{"formula": "monoclinic As1 B2 N1", "sg": "Cm, no. 8", "xc": "PET-MAD-S 1.6 (machine-learned potential)", "formation energy [eV/atom]": -0.15}